Simulation summary

According to r²SCAN+D3(BJ)-ATM, MgSc2GeO6 [R3] (remark: doubtful) has a hole mass (harmonic mean over directions) of 2.349 m_e. According to PBEsol, CsLaTe2 [R-3m] has a bulk modulus of 27 GPa. At the r2SCAN level, GaGeO₃ [P3̄1m] (-3.6% uniaxial strain along [11-20], other dimensions held) shows a calculated smallest direct gap of 3.590 eV. At the PBEsol level, TaV₃In₂C₂ [P3m1] shows an energy of formation of -0.44 eV/atom. According to SCAN, Ti₃CoIr₂Al₆ [Cmmm] (at 10 GPa) has a density of states within about 0.4 eV of the Fermi level of 0.566 states/eV per atom. At the HISS level, MgBi₄O₈ [P1̄] (-1% biaxial strain in the (001) plane) shows a calculated smallest direct gap of 2.834 eV, an energy relative to the unstrained cell of 1.761 meV/atom and a mean in-plane stress, positive in tension of -1.911 GPa. At the PBEsol level, Zr₃ZnC [Pm3̄m] shows a bulk modulus of 142 GPa. According to LC-ωPBE+SOC, monoclinic barium carbonate [P2₁/m] (at 12 GPa) has a calculated smallest direct gap of 12.56 eV. According to r2SCAN, Cd₃Be₂SSe₄ [R3m] has a density of 5.009 g/cm³, a mean distance to the nearest neighbour of 2.392 Å, a lattice constant a of 3.998 Å, a lattice constant c of 50.51 Å and a mean distance from the Be site to its 4 nearest neighbours of 2.353 Å. At the HSE06 level, AuGeAs₂ [C2/m] (+1.5% biaxial strain in the (010) plane) shows a calculated band gap of 0.00 eV. At the PBEsol level, InAlPSb [R3m] (+2.4% uniaxial strain along [1-100], other dimensions held) shows an energy relative to the unstrained cell of 4.281 meV/atom and a uniaxial stress, positive in tension of 2.177 GPa. According to r2SCAN, MnP-type tungsten phosphide [Pnma] (+4.5% biaxial strain in the (001) plane) has a density of states within about 0.2 eV of the Fermi level of 0.479 states/eV per atom, an energy relative to the unstrained cell of 51.77 meV/atom and a mean in-plane stress, positive in tension of 11.43 GPa.